Calculated properties

A neutral boron monovacancy in B3CsH3 (Fm-3m) (28 atoms per supercell) was studied in DFT-r2SCAN, where its mean outward displacement of first-shell atoms from the defect site equals -1.400 Å and its max. displacement of host atoms equals 1.803 Å. Within DFT-PBEsol, neutral palladium on the calcium site in AuCa2Pd3Si4 (P-4m2) (30 atoms per supercell) is found to have a mean outward displacement of first-shell atoms from the defect site of -0.015 Å and a max. displacement of host atoms of 0.097 Å. Neutral gallium on the arsenic site in AsGaNa (C2/m) (36 atoms per supercell) was studied in DFT-r2SCAN, where its mean outward displacement of first-shell atoms from the defect site equals -0.022 Å and its max. displacement of host atoms equals 0.191 Å. A neutral niobium monovacancy (14-fold site) in AlMn5Nb4 (P4/mmm) (40 atoms per supercell) was studied in DFT-PBEsol, where its mean outward displacement of first-shell atoms from the defect site equals -0.017 Å and its max. displacement of host atoms equals 0.107 Å. A neutral ytterbium monovacancy in cubic Laves phase Co2Yb (24 atoms per supercell) was studied in DFT-PBEsol, where its mean outward displacement of first-shell atoms from the defect site equals -0.037 Å and its max. displacement of host atoms equals 0.357 Å. Within DFT-HSE06, neutral selenium on the sulfur site in Ag2GeHgS2Se2 (C2) (32 atoms per supercell) is found to have a mean outward displacement of first-shell atoms from the defect site of 0.098 Å and a max. displacement of host atoms of 0.185 Å. Within DFT-r2SCAN, a neutral aluminum monovacancy in AgAl6Cu (Fm-3m) (32 atoms per supercell) is found to have a mean outward displacement of first-shell atoms from the defect site of -0.038 Å and a max. displacement of host atoms of 0.135 Å. Within DFT-r2SCAN, a neutral tungsten monovacancy in Ru3Ta4W (I4/mmm) (32 atoms per supercell) is found to have a mean outward displacement of first-shell atoms from the defect site of -0.066 Å and a max. displacement of host atoms of 0.072 Å. Within DFT-PBEsol, neutral tellurium on the vanadium site in Te3V2 (R-3c) (30 atoms per supercell) is found to have a mean outward displacement of first-shell atoms from the defect site of 0.230 Å and a max. displacement of host atoms of 0.397 Å. A neutral oxygen monovacancy in Ba2CrO6Zr (I4/mmm) (30 atoms per supercell) was studied in DFT-r2SCAN, where its mean outward displacement of first-shell atoms from the defect site equals 0.147 Å and its max. displacement of host atoms equals 0.175 Å. Within DFT-r2SCAN, a neutral Te vacancy in Mg2Cd2S3Te (R3m) (32-atom cell) is found to have a mean outward displacement of first-shell atoms from the defect site of -0.267 Å and a max. displacement of host atoms of 0.441 Å. A neutral W-on-Ti antisite in Ti2WIn (P4/mmm) (32-atom cell) was studied in DFT-r2SCAN, where its mean outward displacement of first-shell atoms from the defect site equals -0.010 Å and its max. displacement of host atoms equals 0.022 Å.